Calculated properties

At the GGA-PBE level, InScN₂ in C2/m, #12 (on the lattice of YScN2) shows a calculated minimum direct band gap of 1.046 eV.
According to PBE0@PBE, LiInHf₂O₆ in R3, #146 (+2% uniaxial strain along [0001]) has a calculated minimum direct band gap of 6.596 eV.